DFT results

Crystal; System; Method; Remark; Result
Bi at the coincidence interface of Mo(110) with Ru(0001); substituting for Mo 1.2 Å from the interface plane, one solute atom per 1.05 nm², matched at 15:16 surface cells, rotated by 24.7°, Ru strained by 3% and 0.9%; r²SCAN; "not checked against measurements; an idealized interface, with no sites tried inside the Ru"; segregation energy relative to a substitutional site in bulk Mo (negative = favorable segregation) -0.65 eV
phosphorus at the coincidence-lattice interface between Mo(110) and the N-terminated (000-1) face of wurtzite-structure AlN; substitutional at the most loosely packed Mo site, 0.84 nm² per solute, 6:5 supercell matching, rotation 19.5°, in-plane strain in AlN of 1.4% and -0.6%; r²SCAN; "not checked against measurements; an idealized interface, with no sites tried inside the AlN"; segregation energy relative to a substitutional site in bulk Mo (negative = favorable segregation) 0.10 eV
bismuth at the Σ5 (001) twist grain boundary in body-centered cubic molybdenum; Mo substitutional site, 0.4 Å off the boundary plane, 1 solute/0.99 nm²; r²SCAN; this method missed its lab check; segregation energy relative to a substitutional site in bulk Mo (negative = favorable segregation) -1.14 eV
In at the Mo/β-Si3N4 coincidence phase boundary, (110) plane of Mo against (0001) plane of β-Si3N4; substitutional solute on the Mo sublattice at 1.2 Å from the interfacial plane, 1.05 nm² per solute, 15:2 supercell matching, rotation 19.5°, in-plane strain in Si3N4 of 3.6% and 1.5%; r²SCAN; "not checked against measurements; an idealized interface, with no sites tried inside the Si3N4"; segregation energy relative to a substitutional site in bulk Mo (negative = favorable segregation) -0.42 eV
Zn at the coincidence-site interface joining Mo(001) to TiN(001); substitutional solute on the Mo sublattice at 1.6 Å from the interfacial plane, 0.79 nm² per solute, 8:9 supercell matching, rotation 45°, in-plane strain in TiN of -0.7% and -0.7%; r²SCAN; "not checked against measurements; an idealized interface, with no sites tried inside the TiN"; segregation energy relative to a substitutional site in bulk Mo (negative = favorable segregation) -0.66 eV
Ag at the coincidence interface of Mo(110) with O-terminated α-quartz SiO2(0001); one solute atom per 1.19 nm², matched at 17:6 surface cells, rotated by 4.7°, SiO2 strained by -0.9% and -4.3%; RPBE; "not checked against measurements; an idealized interface, with no sites tried inside the SiO2; the partner has distorted"; ΔE_seg for the most stable segregation site, bulk Mo substitutional reference (negative = attractive) -1.54 eV
Mn at the Mo(110)/Ti(0001) coincidence interface; solute on the most compressed Mo site, 1 solute per 1.05 nm², 15:14 surface-cell match, 0.4° rotation, Ti strained 1.4% and -0.6%; r²SCAN; "not checked against measurements; an idealized interface, with no sites tried inside the Ti; the partner has distorted"; segregation energy relative to a substitutional site in bulk Mo (negative = favorable segregation) 0.17 eV
S at the coincidence interface of Mo(110) with two sheets of graphene; most stable interstitial site, one solute atom per 1.12 nm², matched at 16:22 surface cells, rotated by 6.2°, graphene strained by -0.1% and -2.6%; r²SCAN+rVV10; "not checked against measurements; an idealized interface, with no sites tried inside the graphene"; segregation energy relative to a substitutional site in bulk Mo (negative = favorable segregation) -1.09 eV